First-principles data

B2GP-PLYP-D3(BJ)//ωB97X-D3(BJ) predicts that e + GaH3(pyridine) → GaH2(pyridine) + H⁻ (dissociative attachment, gas phase) (py: pyridine) (remark: not checked against measurements) has a thermodynamic threshold (T = 0 K) of 2.95 eV.
r²SCAN-D4//ωB97X-D3(BJ) predicts that the gas-phase dissociative ionization e⁻ + FeCpEt(CO) → FeCpEt⁺ + CO + 2 e⁻ (remark: not checked against measurements; a ground state's spin is unsure; a structure keeps a stray imaginary mode) has a thermodynamic threshold (T = 0 K) of 8.61 eV.
B2GP-PLYP-D3(BJ)//ωB97X-D3(BJ) predicts that the gas-phase dissociative ionization e⁻ + Rh(thd)(CO) → Rh(thd) + CO⁺ + 2 e⁻ (thd: 2,2,6,6-tetramethyl-3,5-heptanedionato) (remark: not checked against measurements; a ground state's spin is unsure) has a thermodynamic threshold (T = 0 K) of 16.57 eV.
ωB97M-V//ωB97X-D3(BJ) predicts that the ionizing collision of an electron with a free GaOBr molecule producing GaO + Br⁺ + 2e (remark: not checked against measurements) has a thermodynamic threshold (T = 0 K) of 14.70 eV.
r²SCAN-D4//ωB97X-D3(BJ) gives the gas-phase dissociative ionization e⁻ + guan → (CH3)2NC(N)NCH(CH3)2⁺ (rearranged) + iPr + 2 e⁻ (parent molecule: the neutral radical of the N,N'-diisopropyl-2-dimethylamidoguanidinato ligand) (remark: not checked against measurements) a thermodynamic threshold (T = 0 K) of 7.67 eV.
r²SCAN-D4//ωB97X-D3(BJ) predicts that the gas-phase dissociative electron attachment e⁻ + PH2(NCO) → PH2 + NCO⁻ (remark: not checked against measurements) has a thermodynamic threshold (T = 0 K) of 0.04 eV.
r²SCAN-D4//ωB97X-D3(BJ) gives the gas-phase ion-pair formation e⁻ + GaMeBr2 → GaMeBr⁺ + Br⁻ + e⁻ (remark: not checked against measurements) a thermodynamic threshold (T = 0 K) of 7.41 eV.
CCSD(T)//ωB97X-D3(BJ) predicts that the ionizing collision of an electron with a free ZrFCl2 molecule producing ZrFCl + Cl⁺ + 2e (remark: not checked against measurements) has a thermodynamic threshold (T = 0 K) of 18.27 eV.